r²SCAN run on C15 TiCo2 (Fd-3m) finished: strongest Raman line = 183 cm-1
r2SCAN+rVV10 and r2SCAN run on In5AgSe8 (P-42m) finished: strongest Raman line = 155 cm-1, strongest Raman line percent of area = 25, strongest Raman line efficiency = 4800 ×10⁻⁹ per cm per sr, total Raman efficiency = 19000 ×10⁻⁹ per cm per sr, mean electronic permittivity = 7.34
r²SCAN run on Ta2LaSrO3N3 (P1) finished: strongest Raman line = 63 cm-1, strongest Raman line percent of area = 11, strongest Raman line efficiency = 2400 ×10⁻⁹ per cm per sr, total Raman efficiency = 23000 ×10⁻⁹ per cm per sr, mean electronic permittivity = 7.17
r²SCAN run on P2O5 (Fdd2) finished: strongest Raman line = 693 cm-1, strongest Raman line percent of area = 37, strongest Raman line efficiency = 60 ×10⁻⁹ per cm per sr, total Raman efficiency = 160 ×10⁻⁹ per cm per sr, mean electronic permittivity = 2.43
r²SCAN run on SrS3O9 (P21) finished: strongest Raman line = 1152 cm-1, strongest Raman line percent of area = 14, strongest Raman line efficiency = 59 ×10⁻⁹ per cm per sr, total Raman efficiency = 410 ×10⁻⁹ per cm per sr, mean electronic permittivity = 2.49
r²SCAN run on Sr2B2O5 (P21/c) finished: strongest Raman line = 1243 cm-1, strongest Raman line percent of area = 14, strongest Raman line efficiency = 12 ×10⁻⁹ per cm per sr, total Raman efficiency = 81 ×10⁻⁹ per cm per sr, mean electronic permittivity = 2.73
r²SCAN run on ordered PbZr0.2Ti0.8O3 (Cmm2) finished: strongest Raman line = 164 cm-1, strongest Raman line percent of area = 15, strongest Raman line efficiency = 560 ×10⁻⁹ per cm per sr, total Raman efficiency = 3900 ×10⁻⁹ per cm per sr, mean electronic permittivity = 5.92
r²SCAN run on La2O4 (Amm2) finished: strongest Raman line = 312 cm-1, strongest Raman line percent of area = 31, strongest Raman line efficiency = 160 ×10⁻⁹ per cm per sr, total Raman efficiency = 510 ×10⁻⁹ per cm per sr, mean electronic permittivity = 4.09
r²SCAN run on KIO4 (I41/a) finished: strongest Raman line = 810 cm-1, strongest Raman line percent of area = 46, strongest Raman line efficiency = 320 ×10⁻⁹ per cm per sr, total Raman efficiency = 690 ×10⁻⁹ per cm per sr, mean electronic permittivity = 2.64
r²SCAN run on Ga3SiCN3 (Pm) finished: strongest Raman line = 533 cm-1, strongest Raman line percent of area = 13, strongest Raman line efficiency = 22 ×10⁻⁹ per cm per sr, total Raman efficiency = 170 ×10⁻⁹ per cm per sr, mean electronic permittivity = 5.62
r²SCAN run on BaGeOF4 (Pbcm) finished: strongest Raman line = 591 cm-1, strongest Raman line percent of area = 27, strongest Raman line efficiency = 31 ×10⁻⁹ per cm per sr, total Raman efficiency = 120 ×10⁻⁹ per cm per sr, mean electronic permittivity = 2.55
r2SCAN+rVV10 and r2SCAN run on Rb3SmP2S8 (P21) finished: strongest Raman line = 429 cm-1, strongest Raman line percent of area = 35, strongest Raman line efficiency = 480 ×10⁻⁹ per cm per sr, total Raman efficiency = 1400 ×10⁻⁹ per cm per sr, mean electronic permittivity = 3.99
r²SCAN run on pyrite-type RuS2 (Pa-3) finished: strongest Raman line = 369 cm-1, strongest Raman line percent of area = 57, strongest Raman line efficiency = 4500 ×10⁻⁹ per cm per sr, total Raman efficiency = 7800 ×10⁻⁹ per cm per sr, mean electronic permittivity = 14.44
r²SCAN run on PtAsP (P213) finished: strongest Raman line = 232 cm-1, strongest Raman line percent of area = 34, strongest Raman line efficiency = 6900 ×10⁻⁹ per cm per sr, total Raman efficiency = 20000 ×10⁻⁹ per cm per sr, mean electronic permittivity = 19.79
r2SCAN+rVV10 and r2SCAN run on PdHg2Rb2Br8 (C2/m) finished: strongest Raman line = 176 cm-1, strongest Raman line percent of area = 36, strongest Raman line efficiency = 1400 ×10⁻⁹ per cm per sr, total Raman efficiency = 3900 ×10⁻⁹ per cm per sr, mean electronic permittivity = 3.95
r²SCAN run on langasite-type TaGa3Sr3Si2O14 finished: strongest Raman line = 601 cm-1, strongest Raman line percent of area = 22, strongest Raman line efficiency = 38 ×10⁻⁹ per cm per sr, total Raman efficiency = 170 ×10⁻⁹ per cm per sr, mean electronic permittivity = 3.23